crystal, case, functional, hole conductivity effective mass (directional harmonic mean) [m_e]
TiHf2S4Se2, sheet, PBE, 0.178